At the level of a mean-field microkinetic model on RPBE//rev-vdW-DF2 (worse than guessing on published processes), thermal-mode ALD Ir on Ir(100) (precursor: IrF$_{6}$, co-reactant: NH$_{3}$) (doses: 10 Pa for 2 s then 100 Pa for 10 s, with 5 s purges) (remark: this model missed its lab check; etching; that may be false, as this functional puts deposition too far uphill) shows a net Ir gain per ALD cycle at a substrate temperature of 100 °C of -0.66 atoms/nm², a net Ir gain per ALD cycle at a substrate temperature of 200 °C of -12 atoms/nm², a net Ir gain per ALD cycle at a substrate temperature of 300 °C of -12 atoms/nm² and a net Ir gain per ALD cycle at a substrate temperature of 400 °C of -11 atoms/nm².